Relaxed structures from a DFT study of these cases:
- rock-salt CaO with 1 Zn for Ca in 16 formula units; stress-free
- wurtzite CaO with 1 Zn for Ca in 16 formula units; stress-free
- wurtzite ZnO; stress-free

They can include metastable forms, forms that only their symmetry keeps from distorting, and reference structures, such as a clean host or a free molecule. Many lattices were held, and may come from another functional. Learned potentials proposed many of the starting structures, and made any amorphous part.

A crystal, started in the rock salt structure (Ca15ZnO16), relaxed in PBEsol with the lattice free:
{"group": "Im-3m", "cell": {"a": 9.47}, "sites": [["Ca", "6b", 0, 0, 0.5], ["Ca", "24h", 0, 0.2478, 0.2478], ["O", "8c", 0.25, 0.25, 0.25], ["O", "12d", 0, 0.25, 0.5], ["O", "12e", 0, 0, 0.2438], ["Zn", "2a", 0, 0, 0]]}

A crystal, started in the rock salt structure (Ca15ZnO16), relaxed in r2SCAN+rVV10 with the lattice free:
{"group": "I4mm", "cell": {"a": 9.493, "c": 9.493}, "sites": [["Ca", "2a", 0, 0, 0.2437], ["Ca", "4b", 0, 0.5, 0.2437], ["Ca", "8c", 0.2478, 0.2478, 0.7437], ["Ca", "8d", 0, 0.2476, 0.4959], ["Ca", "8d", 0, 0.248, 0.9916], ["O", "2a", 0, 0, 0.4999], ["O", "2a", 0, 0, 0.9859], ["O", "4b", 0, 0.5, 0.4937], ["O", "8c", 0.25, 0.25, 0.9937], ["O", "8d", 0, 0.2429, 0.7438], ["O", "8d", 0, 0.25, 0.2436], ["Zn", "2a", 0, 0, 0.7454]]}

A crystal, started in the rock salt structure (Ca15ZnO16), relaxed in LDA with the lattice free:
{"group": "Im-3m", "cell": {"a": 9.355}, "sites": [["Ca", "6b", 0, 0, 0.5], ["Ca", "24h", 0, 0.2479, 0.2479], ["O", "8c", 0.25, 0.25, 0.25], ["O", "12d", 0, 0.25, 0.5], ["O", "12e", 0, 0, 0.2435], ["Zn", "2a", 0, 0, 0]]}

A crystal, started in the wurtzite structure (Ca15ZnO16), relaxed in PBEsol with the lattice free:
{"group": "Pm", "cell": {"a": 8.27, "b": 7.835, "c": 8.271, "beta": 110.03}, "sites": [["Ca", "1a", 0.0595, 0, 0.3813], ["Ca", "1a", 0.1459, 0, 0.7993], ["Ca", "1a", 0.563, 0, 0.8859], ["Ca", "1a", 0.6418, 0, 0.3022], ["Ca", "1b", 0.0587, 0.5, 0.3903], ["Ca", "1b", 0.5508, 0.5, 0.8883], ["Ca", "1b", 0.6443, 0.5, 0.3054], ["Ca", "2c", 0.3097, 0.2564, 0.1304], ["Ca", "2c", 0.3905, 0.2517, 0.5542], ["Ca", "2c", 0.8121, 0.2529, 0.636], ["Ca", "2c", 0.8954, 0.2568, 0.0493], ["O", "1a", 0.3107, 0, 0.6341], ["O", "1a", 0.3912, 0, 0.0495], ["O", "1a", 0.8132, 0, 0.1319], ["O", "1a", 0.8957, 0, 0.5537], ["O", "1b", 0.2936, 0.5, 0.65], ["O", "1b", 0.4053, 0.5, 0.0662], ["O", "1b", 0.8107, 0.5, 0.1376], ["O", "1b", 0.8931, 0.5, 0.5537], ["O", "2c", 0.0672, 0.2701, 0.8763], ["O", "2c", 0.1434, 0.2524, 0.3009], ["O", "2c", 0.5596, 0.2493, 0.3887], ["O", "2c", 0.6431, 0.2526, 0.8026], ["Zn", "1b", 0.1277, 0.5, 0.7874]]}

A crystal, started in the wurtzite structure (Ca15ZnO16), loosely relaxed in r2SCAN+rVV10 with the lattice free:
{"group": "Pm", "cell": {"a": 8.291, "b": 7.859, "c": 8.291, "beta": 110.04}, "sites": [["Ca", "1a", 0.1119, 0, 0.4487], ["Ca", "1a", 0.6095, 0, 0.9414], ["Ca", "1a", 0.695, 0, 0.3561], ["Ca", "1b", 0.1143, 0.5, 0.4372], ["Ca", "1b", 0.2004, 0.5, 0.8544], ["Ca", "1b", 0.6184, 0.5, 0.9403], ["Ca", "1b", 0.6978, 0.5, 0.3581], ["Ca", "2c", 0.3642, 0.2469, 0.1877], ["Ca", "2c", 0.4456, 0.248, 0.6096], ["Ca", "2c", 0.8693, 0.2439, 0.6903], ["Ca", "2c", 0.9509, 0.2433, 0.1044], ["O", "1a", 0.3496, 0, 0.7066], ["O", "1a", 0.4458, 0, 0.1064], ["O", "1a", 0.8626, 0, 0.1896], ["O", "1a", 0.9362, 0, 0.5971], ["O", "1b", 0.3658, 0.5, 0.6893], ["O", "1b", 0.4464, 0.5, 0.1046], ["O", "1b", 0.8682, 0.5, 0.1867], ["O", "1b", 0.9503, 0.5, 0.6088], ["O", "2c", 0.1237, 0.2296, 0.9325], ["O", "2c", 0.1976, 0.2474, 0.3568], ["O", "2c", 0.6116, 0.2504, 0.4406], ["O", "2c", 0.699, 0.2475, 0.8566], ["Zn", "1a", 0.2103, 0, 0.8702]]}

A crystal, started in the wurtzite structure (Ca15ZnO16), loosely relaxed in LDA with the lattice free:
{"group": "Pm", "cell": {"a": 8.17, "b": 7.743, "c": 8.17, "beta": 110.1}, "sites": [["Ca", "1a", 0.0596, 0, 0.3815], ["Ca", "1a", 0.1455, 0, 0.7997], ["Ca", "1a", 0.5628, 0, 0.8857], ["Ca", "1a", 0.642, 0, 0.302], ["Ca", "1b", 0.0586, 0.5, 0.3904], ["Ca", "1b", 0.5513, 0.5, 0.8882], ["Ca", "1b", 0.6442, 0.5, 0.3053], ["Ca", "2c", 0.3097, 0.256, 0.1307], ["Ca", "2c", 0.3903, 0.2521, 0.5544], ["Ca", "2c", 0.8122, 0.2529, 0.6359], ["Ca", "2c", 0.8957, 0.2565, 0.049], ["O", "1a", 0.3106, 0, 0.6342], ["O", "1a", 0.3914, 0, 0.0497], ["O", "1a", 0.8133, 0, 0.1318], ["O", "1a", 0.8954, 0, 0.5535], ["O", "1b", 0.2935, 0.5, 0.6504], ["O", "1b", 0.4038, 0.5, 0.0648], ["O", "1b", 0.8105, 0.5, 0.1373], ["O", "1b", 0.8932, 0.5, 0.5539], ["O", "2c", 0.0675, 0.2703, 0.8762], ["O", "2c", 0.1434, 0.2524, 0.301], ["O", "2c", 0.5593, 0.2494, 0.3885], ["O", "2c", 0.6432, 0.2526, 0.8024], ["Zn", "1b", 0.1292, 0.5, 0.789]]}
